fcc Cu Σ3 [11̄0] ATGB with (11 11 1̄)/(115) planes by PBEsol + Landauer transport (remark: the same calculation in r2SCAN missed its lab check) -> specific resistance 0.104 fΩ m², mean electron reflection probability (incident from the (11 11 -1) grain) 12.3 %, mean electron reflection probability (incident from the (115) grain) 9.11 %, Landauer conductance per area 1.029 ×10¹⁵ S/m²
Σ19 (116)[1-10] symmetric tilt grain boundary in bcc W by PBEsol + Landauer transport (remark: the same calculation in r2SCAN missed its lab check) -> specific resistance 1.19 fΩ m², mean electron reflection probability 53.3 %, Landauer conductance per area 0.4482 ×10¹⁵ S/m²